Computed values

formula, symmetry, system, theory, remark, result
Y2 Zn1, P4/mmm, -, revTPSS, -, density of states within about 0.2 eV of the Fermi level 1.221 states/eV per atom
Al1 Cu1 Hf1 Ni1, F-43m, -, SevenNet-l3i5 (machine-learned potential), -, formation energy -0.50 eV per atom
ordered TiSi0.5Ge0.5, P2/m, -, PET-OMAD-S (machine-learned potential), -, formation energy -0.58 eV per atom
Ga1 In4 P3 Sb2, R3m, -, r²SCAN, without LO-TO splitting, highest zone-center phonon 321 cm⁻¹
RbInSnBr6, P312, -, HSE, -, theoretical smallest direct gap 3.168 eV
Pb1 Se1 Sn1 Te3 Zn2, Pm, -, HSE, -, theoretical band gap 0.81 eV
AcSCl, F-43m, +1% biaxial strain in the (111) plane, PET-OMat-S (machine-learned potential), -, lowest optical phonon at the zone centre (negative if imaginary) 138.4 cm⁻¹
ordered Si0.5Sn0.5, P-6m2, "biaxial ε∥ = +2%, (0001) plane", HSE, -, theoretical band gap 0.40 eV
ordered RuAl0.75In2.25, P1, "biaxial ε∥ = +1.2%, (001) plane", SevenNet-l3i5 (machine-learned potential), without LO-TO splitting, highest zone-center phonon 334 cm⁻¹
Cu2 In4 P1 Sb1 Se4, C222, lattice parameters set to Cu2In4SbPTe4 values, GGA-PBEsol, -, lowest optical phonon at the zone centre (negative if imaginary) 46.57 cm⁻¹
C2 Ti3 V1, P63/mmc, -, HSE, -, density of states within about 0.4 eV of the Fermi level 0.488 states/eV per atom; elastic constant C11 184.3 GPa; elastic constant C12 338.9 GPa; elastic constant C13 59.52 GPa; elastic constant C33 332.3 GPa; elastic constant C44 41.71 GPa
ordered Ge0.375Si0.625, R3m, "ε_[0001] = -1.6%, uniaxial", PET-OMAD-S (machine-learned potential), without LO-TO splitting, highest zone-center phonon 486 cm⁻¹